compound; space group; case; functional; electron affinity [eV]
SrCuSeF; P4/nmm; (101) slab, terminated by Sr over CuF, from the bulk band edges; HSE06 hybrid DFT; 0.54